Calculated properties

Q: What does DFT-HSE06 give for a Ga_Zr-Ga_Zr pair in baddeleyite (ZrO2)?
A: The M_tot (q = 0) is 0 μB and the M_tot (q = -2) is 0 μB.

Task: estimate the DFT-HSE06 result for a H_i-Al_Ge pair in hexagonal GeO2.
Answer: M_tot (q = +1) 1 μB and M_tot (q = 0) 0 μB